- Er2YO4I (Cmcm): GGA-PBE atomic volume 17.7 A^3/atom
- Eu₂RhH₅ (#107): r2SCAN meta-GGA shear modulus G 29.7 GPa, modulus of elasticity 74 GPa
- NaF₃ (#166): GGA-PBE shear modulus G 4.6 GPa, modulus of elasticity 13 GPa
- KNbWO₆ (#143): r2SCAN meta-GGA calculated lowest direct bandgap 4.27 eV